DFT results

HSE gives Ti-site Al in Ti$_3$O$_3$N$_2$ [Cmcm, No. 63] (site 4c at 0 0.2 0.25) (remark: further charges may be stable) a (0/−1) CTL above the VBM of 0.20 eV and a (0/−1) CTL below the CBM of 2.53 eV.